Simulation summary

According to B3LYP-D4/C-PCM with no outer waters, aqueous [Ga(NO3)2(H2O)4]⁺ (octahedral, singlet, ligand bound by 2 O; ligand, in any protonation state: nitrate) has a minimum Ga–O_ligand bond length of 2.000 Å, a longest bond length from Ga to the ligand's O of 2.005 Å, a shortest Ga–OH2 bond length of 1.984 Å and a maximum Ga–O distance to coordinated water of 2.014 Å.